Calculated properties

C vacancy with added 4 H near the interface of nitrided SiO2 on the polar faces of 4H-SiC, 3.8 Å inside 4H-SiC at interface 1 with nitrided SiO2 (Si face, (0001)) / HSE06 (remark: one site in one model; not checked against measurements) / total binding energy with respect to 4 isolated H atoms (positive = stable), with the charge state held at +2: 7.79 eV / total binding energy with respect to 4 isolated H atoms (positive = stable), with the charge state held at +1: 7.68 eV / total binding energy with respect to 4 isolated H atoms (positive = stable), with the charge state held at 0: 9.46 eV / binding energy (positive if bound) relative to 4 free H atoms (Fermi level at the VBM of 4H-SiC): 7.79 eV / binding energy (positive if bound) relative to 4 free H atoms (Fermi level at mid-gap of 4H-SiC): 9.45 eV / binding energy (positive if bound) relative to 4 free H atoms (Fermi level at the CBM of 4H-SiC): 8.36 eV
V_Si-4H complex near the Si2N2O/Si(001) interface, 3.5 Å from interface 1 on the Si side / r2SCAN (remark: one site in one model; a nearby site is lower; a lower state of another sort isn't counted; a broken-symmetry spin state; not checked against measurements) / E_bind (positive = bound) referenced to 4 H atoms in vacuum, EF = EC of Si: 12.73 eV
a Si vacancy with added 4 H near the interface of Si3N4 on Si(001), 3.8 Å into the Si from interface 1 / HSE06 (remark: one site in one model; the defect moves or rebonds away from this site; includes a wider rearrangement of the stack; the carrier is trapped on other atoms nearby; not checked against measurements) / total binding energy with respect to 4 isolated H atoms (positive = stable), with the charge state held at 0: 11.87 eV / binding energy relative to 4 free H atoms (positive if bound), Fermi level at mid-gap of Si: 11.87 eV